First-principles data

crystal & symmetry & case & theory & average strain perpendicular to the loading direction [%] \\
\hline
tetragonal Si$_2$W & I4/mmm & uniaxially strained by +1% along [001] & PBEsol & -0.176 \\